{"compound": "Sn3Se4", "space_group": "R-3m, no. 166", "system": "2D form, 1 layer thick", "method": "DFT (LDA)", "calculated electronic band gap [eV]": 0.0}
{"compound": "SrFeRhP2", "space_group": "I-4m2, no. 119", "method": "DFT-HSE06", "calculated electronic band gap [eV]": 0.0}
{"compound": "Hg4ZnS5", "space_group": "I-4m2, no. 119", "system": "(1 0 0)-oriented surface, t_film = 4.1 Å", "method": "DFT-HSE06", "calculated electronic band gap [eV]": 2.2}
{"compound": "TaNbW4Mo10", "space_group": "P4/mmm, no. 123", "method": "DFT-PBEsol", "calculated electronic band gap [eV]": 0.0}
{"compound": "TaMoN", "space_group": "P4/nmm, no. 129", "system": "(1 1 0)-oriented surface, t_film = 4.3 Å", "method": "PBEsol+DMFT", "calculated electronic band gap [eV]": 0.0}
{"compound": "LaAu2In2", "space_group": "I4/mmm, no. 139", "system": "(1 0 0)-oriented surface, t_film = 4.4 Å", "method": "DFT-PBEsol", "calculated electronic band gap [eV]": 0.0}
{"compound": "AA-stacked graphite (C)", "system": "2D form, 2 monolayers", "method": "rev-vdW-DF2", "calculated electronic band gap [eV]": 0.0, "measured": "C (graphene, P6/mmm): band gap = 0.26 eV (monolayer, film, epitaxial graphene on SiC, substrate-induced gap)"}
{"compound": "BaRhPd2Ga4", "space_group": "R-3m, no. 166", "method": "GAM", "calculated electronic band gap [eV]": 0.0}
{"compound": "ZrCu2Zn", "space_group": "Fm-3m, no. 225", "method": "DFT-HSE06", "calculated electronic band gap [eV]": 0.0}
{"compound": "TaRuO4", "space_group": "I4_1md, no. 109", "system": "(1 1 0)-oriented surface, t_film = 9.6 Å", "method": "DFT-HSE06", "calculated electronic band gap [eV]": 1.1}
{"compound": "Ca2CdSb2", "space_group": "Cmc2_1, no. 36", "system": "(1 0 0)-oriented surface, t_film = 9.2 Å", "method": "HSE12+SOC", "calculated electronic band gap [eV]": 1.2}
{"compound": "Gd2Ge2O7", "space_group": "C2/m, no. 12", "system": "(1 1 0)-oriented surface, t_film = 16.6 Å", "method": "DFT-HSE06", "calculated electronic band gap [eV]": 5.2}
{"compound": "Y3Ge2", "space_group": "P4/mbm, no. 127", "system": "(1 0 1)-oriented surface, t_film = 7.3 Å", "method": "vdW-DF3-opt1", "calculated electronic band gap [eV]": 0.0}
{"compound": "Ti2Nb2MoNi", "space_group": "P4mm, no. 99", "method": "r2SCAN+rVV10", "calculated electronic band gap [eV]": 0.0}
{"compound": "AgCuF6", "space_group": "R-3, no. 148", "system": "(11-20)-oriented surface, t_film = 7.9 Å", "method": "HISS", "calculated electronic band gap [eV]": 2.2}
{"compound": "AgInTe2", "space_group": "R3m, no. 160", "method": "SG4", "calculated electronic band gap [eV]": 0.0, "measured": "AgInTe2 (chalcopyrite, I-42d): band gap = 0.96 eV"}